First-principles data

Compound; Space group; System; Theory; Remark; Result; lab value
zinc-blende ZnSe; F-43m; +5.4% shear strain between [110] and [001]; DFT-r2SCAN; -; "energy relative to the unstrained cell 8.684 meV/atom; shear stress 2.268 GPa"; -
trigonal NbReSeTe3; P3m1, no. 156; -; DFT-HSE06; -; calculated band gap 0.0 eV; -
trigonal In5AlP4As2; P3m1, no. 156; +2.4% biaxial strain in the (0001) plane, other dimensions held; DFT-HSE06; -; lowest optical phonon at the zone centre (negative if imaginary) 34.85 cm⁻¹; -
tetragonal BaSrLa4Cd2O10; I422, no. 97; -; DFT-r2SCAN; -; calculated band gap 3.4 eV; -
orthorhombic Ir2CuZn4; Cmmm, no. 65; on the lattice of Ir2AuZn4; DFT-PBEsol; -; density of states within about 0.2 eV of the Fermi level 0.273 states/eV per atom; -
orthorhombic CuPtSn8; C222, no. 21; -; DFT-r2SCAN; -; formation energy 0.0 eV per atom; -
rhombohedral Ba2PtSe; R-3m, no. 166; -; vdW-DF-cx; -; calculated smallest direct gap 1.540 eV; -
alpha-molybdenum monoboride; -; -0.8% biaxial strain in the (100) plane; DFT-PBEsol; -; lowest optical phonon at the zone centre (negative if imaginary) 167.9 cm⁻¹; -
delafossite CuAlO2; R-3m; +1% biaxial strain in the (10-10) plane; DFT-r2SCAN; -; "lattice constant a 2.841 Å; lattice constant c 17.11 Å; density 5.065 g/cm³; mean distance to the nearest neighbour 1.885 Å; shortest distance from O to its first shell of neighbours 1.880 Å; longest distance from O to its first shell of neighbours 1.918 Å"; "unstrained CuAlO2 (CsCl2I type, R-3m): a = 2.87, c = 16.98 Å; unstrained CuAlO2 (rhombohedral, R-3m): density = 5.104 g/cm³ (X-ray)"
Cs2SeF2Cl4; I4/mmm; +0.75% uniaxial strain along [110]; DFT-r2SCAN; -; volume 29 Å³ per atom; -
KRbCl2F2; Cmcm; -; DFT-HSE06; -; calculated band gap 4.7 eV; -
BaSrNb2O6; Fm-3m; at 2.5 GPa; DFT (LDA); -; density of states within about 0.2 eV of the Fermi level 0.238 states/eV per atom; -
NaCaClBr2; Cmcm; -; DFT-PBEsol; -; "mean electronic relative permittivity 3.175; long-wavelength refractive index (mean over directions) 1.782"; -
RuB; Immm; -; DFT-HSE06; -; "density of states within about 0.2 eV of the Fermi level 0.220 states/eV per atom; mean Fermi velocity 8.586 10⁵ m/s"; -
CaCsSCl; R3m; -; DFT (LDA); -; volume 28 Å³ per atom; -
Ba2Sr3Pd; Immm; -1.6% biaxial strain in the (001) plane; DFT-HSE06; without LO-TO splitting; highest zone-center phonon 139 cm⁻¹; -
tetragonal ordered Mg0.4Zn0.6Se; I-4m2, no. 119; -; DFT-HSE06; -; calculated smallest direct gap 2.797 eV; -
monoclinic TaNbSi3As; Cm, no. 8; on the lattice of TaNbAsP3; MACE-MPA-0 (machine-learned potential); -; lowest optical phonon at the zone centre (negative if imaginary) 73.63 cm⁻¹; -
tetragonal CaGa2Se4 (calcium selenogallate); I422, no. 97; -; DFT-PBEsol; -; "hole mass (harmonic mean over directions) 0.582 m_e; shear modulus (Hill average) 21.46 GPa; Young's modulus (Hill average) 54.06 GPa; elastic constant C11 50.82 GPa; elastic constant C12 30.42 GPa"; -
tetragonal VIr3Al2; P4/mmm, no. 123; -; DFT-r2SCAN; -; volume 14 Å³ per atom; -
tetragonal LiCu2AsS4; I-42m, no. 121; -; DFT-r2SCAN; -; formation energy -0.5 eV per atom; -
CsLi2BiBr6; R-3; +0.5% biaxial strain in the (10-10) plane; DFT-PBEsol; without LO-TO splitting; highest zone-center phonon 254 cm⁻¹; -
BaSrSi; F-43m; -; PET-OMat-S (machine-learned potential); -; lowest optical phonon at the zone centre (negative if imaginary) 96.66 cm⁻¹; -
hexagonal ScNiZn4; P-6m2, no. 187; on the lattice of YNiZn4; SCAN; -; density of states within about 0.2 eV of the Fermi level 0.536 states/eV per atom; -